According to PBEsol, Lu8O8H3F5 [R3m] has a static ε_r of 14.1.
According to PBEsol, InZn2NaS4 [Cm] (remark: doubtful) has a static ε_r of 10.1.